| Compound | Symmetry | Theory | Average volume per atom [A^3/atom] |
|---|---|---|---|
| TlHf4S8 | R-3m | r²SCAN+rVV10 | 26.5 |